Computed values

[r²SCAN] Ga₂Se₂S (space group Cc) (remark: signs depend on the cell's orientation): electrons' part of the Pockels coefficient (r33) = 3.73 pm/V, electrons' part of the Pockels coefficient (r13) = -1.29 pm/V, electrons' part of the Pockels coefficient (r51) = -1.22 pm/V, electrons' part of the Pockels coefficient (r23) = -1.00 pm/V, electrons' part of the Pockels coefficient (r42) = -0.96 pm/V, electrons' part of the Pockels coefficient (r11) = 0.20 pm/V
[r²SCAN] MgZnO₂ (space group Pmc2₁) (remark: signs depend on the cell's orientation): electrons' part of the Pockels coefficient (r33) = -1.99 pm/V, electrons' part of the Pockels coefficient (r23) = 0.60 pm/V, electrons' part of the Pockels coefficient (r13) = 0.59 pm/V, electrons' part of the Pockels coefficient (r42) = 0.58 pm/V, electrons' part of the Pockels coefficient (r51) = 0.59 pm/V
[r2SCAN and r2SCAN+rVV10] InSnO₂F (space group P4mm) (remark: signs depend on the cell's orientation): electrons' part of the Pockels coefficient (r33) = 2.78 pm/V, electrons' part of the Pockels coefficient (r51) = 0.09 pm/V, electrons' part of the Pockels coefficient (r13) = 0.08 pm/V
[r²SCAN] AgScSeS (space group R3m) (remark: signs depend on the cell's orientation): electrons' part of the Pockels coefficient (r22) = -0.85 pm/V, electrons' part of the Pockels coefficient (r33) = 0.21 pm/V, electrons' part of the Pockels coefficient (r51) = 1.15 pm/V, electrons' part of the Pockels coefficient (r13) = 1.13 pm/V
[r²SCAN] BaSrPdO3 (space group Imm2) (remark: signs depend on the cell's orientation): electrons' part of the Pockels coefficient (r23) = 1.49 pm/V, electrons' part of the Pockels coefficient (r33) = 0.17 pm/V, electrons' part of the Pockels coefficient (r42) = 1.76 pm/V, electrons' part of the Pockels coefficient (r51) = -0.33 pm/V, electrons' part of the Pockels coefficient (r13) = -0.40 pm/V
[r²SCAN] AgAlSiO4 (space group I-4) (remark: signs depend on the cell's orientation): electrons' part of the Pockels coefficient (r13) = 0.21 pm/V, electrons' part of the Pockels coefficient (r51) = 0.21 pm/V, electrons' part of the Pockels coefficient (r63) = -0.02 pm/V, electrons' part of the Pockels coefficient (r41) = -0.02 pm/V
[r2SCAN and r2SCAN+rVV10] Al₂BiSb (space group I4̄2d) (remark: signs depend on the cell's orientation): electrons' part of the Pockels coefficient (r41) = 2.91 pm/V, electrons' part of the Pockels coefficient (r63) = 2.91 pm/V
[r²SCAN] Y2MgSnO6 (space group R3) (remark: signs depend on the cell's orientation): electrons' part of the Pockels coefficient (r13) = 0.26 pm/V, electrons' part of the Pockels coefficient (r22) = 0.02 pm/V, electrons' part of the Pockels coefficient (r11) = -0.26 pm/V, electrons' part of the Pockels coefficient (r33) = -0.22 pm/V, electrons' part of the Pockels coefficient (r51) = 0.27 pm/V, electrons' part of the Pockels coefficient (r41) = 0.00 pm/V